Formula, Space group, Method, εs
La4V5Si4O22, P-1, r2SCAN+U and HSE06, 21.1
Cr2PtO8, C2/m, r2SCAN and r2SCAN+rVV10, 8.8
LuGaO3, P63/mmc, r²SCAN, 20.3
CrMgBO4, Pnma, r2SCAN+U and HSE06, 7.8
Rb2W2O7 (rubidium ditungstate), P21/c, r²SCAN, 13.9
ZrNb(PO4)3, R3c, r²SCAN, 10.6
Lu2GeO5, P21/c, r²SCAN, 11.9
ZnNaAs, P4/nmm, r²SCAN, 17.4